We ran PBEsol on tetragonal cesium silver copper bromide (Cs$_{2}$AgCuBr$_{6}$) (I4/mmm) ((001)-plane biaxial strain: +2%) and found that its volume is 31.2 Å3/atom.

We ran HSE06 on CuAgGa2S3Te (Cm) and found that its computed band gap is 1.17 eV.

We ran SOGGA on LaAg3Sb2 (P-3m1) and found that its computed band gap is 0.00 eV.

When MgCd2ZnS4 (P-42m) is calculated with r2SCAN, the bulk modulus is 65 GPa.